Computed values

AsSbSi2Te5 (space group P3m1, No. 156) by rev-vdW-DF2 => cell volume per atom 27.8 Å³ per atom